compound & space group & case & theory & remark & result \\
\hline
4H-SiC & P6$_{3}$mc, No. 186 & B substituting for Si (B$_{\mathrm{Si}}$), 4H structure, h site of the Si sublattice, defect charge -1, 1 × 10^20 defects per cm³, scattering by free carriers omitted, mean over directions & HSE06 (partly with r2SCAN force constants) + T-matrix and Boltzmann transport & the same calculation in r2SCAN missed its lab check on dopants that give free carriers; the defect's scattering is probably a little low & lattice thermal conductivity κ$_{L}$ at 300 K including only the force-constant perturbation of the defect 420 W/(m K) \\
wurtzite AlN & P6$_{3}$mc, No. 186 & Hf substituting for Al (Hf$_{\mathrm{Al}}$), direction-averaged, q = +1, n$_{def}$ = 1e20 cm⁻³, carrier-phonon scattering not included & HSE06 (partly with r2SCAN force constants) + T-matrix and Boltzmann transport & the same calculation in r2SCAN missed its lab check on dopants that give free carriers & κ$_{lat}$ at 300 K with the defects modeled as pure mass disorder 122 W/(m K) \\
alpha-Al2O3 & R-3c & Hf on Al's site, charge +1, no free-carrier scattering, 1e20 defects/cm³, averaged over directions & r2SCAN + T-matrix and Boltzmann transport & this method missed its lab check on dopants that give free carriers; may not be converged in the phonon mesh & κ$_{lat}$ at 300 K with the defects modeled as pure mass disorder 28.0 W/(m K) \\
rhombohedral ZnInGaO$_{4}$ & R3m, No. 160 & Ca substituting for Zn (Ca$_{\mathrm{Zn}}$), ordered structural model, uncharged defects at 1 × 10²⁶ m⁻³, orientation-averaged & PBEsol (partly with r2SCAN force constants) + T-matrix and Boltzmann transport & the same calculation in r2SCAN missed its lab check; the real, disordered material conducts heat much less well & κ$_{lat}$ at 300 K with the defects modeled as pure mass disorder 22.7 W/(m K); lattice thermal conductivity κ$_{L}$ at 300 K including only the force-constant perturbation of the defect 20.6 W/(m K) \\
cubic C & Fd$\bar{3}$m, No. 227 & Nb substitutional (Nb$_{\mathrm{C}}$), defect charge -1, spin moment 2 μ$_{B}$, concentration 1·10²⁰ cm⁻³, neglecting scattering by free electrons and holes & PBEsol (partly with r2SCAN force constants) + T-matrix and Boltzmann transport & the same calculation in r2SCAN missed its lab check on dopants that give free carriers; leaves out scattering by the defect's spin or reorientation; from a small supercell, whose images affect the defect strongly & κ$_{lat}$ at 300 K with the defects modeled as pure mass disorder 561 W/(m K); lattice thermal conductivity κ$_{L}$ at 300 K including only the force-constant perturbation of the defect 631 W/(m K) \\